First-principles data

Task: estimate the LDA (VWN) result for Nb4W2Ta3 (P-3m1) (on the lattice of Nb4W2Mo3) (remark: doubtful).
Answer: N(E) within ~0.2 eV of EF 0.964 states/eV per atom